LAK on r²SCAN geometries gives an O atom (bonded to 3 Ga; 2.64 Å from the defect) (the higher in coupling of 2 such) at an O vacancy holding one H (charge +1; as H on metal; the missing O was bonded to 2 Ga and 1 Zn; nearest metals Zn at 1.7 Å, Ga at 1.8 Å, Ga at 3.1 Å, Ga at 3.3 Å and Ga at 3.3 Å) in amorphous GaZnO_x (Ga/Zn = 2/1) (remark: such values missed their lab check; a learned potential made the glass) a quadrupole coupling C_Q of ¹⁷O of 5.02 MHz. DFT (r2SCAN) predicts that an O atom (bonded to 1 In and 2 Ga; 3.00 Å from the defect) at an O vacancy with one H 2.1 Å away (charge -1; as H on metal; the missing O was bonded to 2 Ga and 1 Zn; the metals nearest to the vacant site are Ga at 1.4 Å, Ga at 1.4 Å, Zn at 1.9 Å, Ga at 3.8 Å and In at 3.8 Å) in a-InGaZnO4 (low density, 5.24 g/cc) (remark: such values missed their lab check; a learned potential made the glass; metals trap two of the electrons, and in HSE06 such forms are almost never as stable as charge +1) has a quadrupole coupling C_Q of ¹⁷O of 4.16 MHz and a field-gradient asymmetry η of 0.38.